crystal & functional & interface separation energy [J/m2] & closest atomic contact across the interface [Å] & interface dipole Δ [eV] \\
\hline
F-43m BeS(110) on P21/m HfS3(001) & r²SCAN+rVV10 & 0.30 & 2.89 & 0.71 \\